Calculated properties

According to RPBE//r²SCAN+rVV10, the reaction 1/2 N2(g) → N(surface) on initially clean Cu(110) after adsorption of 8.4 N atoms per nm² (0.72 nm² cell) (remark: r2SCAN+rVV10 missed its lab check; a rebuilt layer, which a real surface needn't reach) has an avg. reaction energy, zero to current coverage of 1.08 eV and a mean reaction energy between 5.6 nm⁻² and this coverage of 1.24 eV.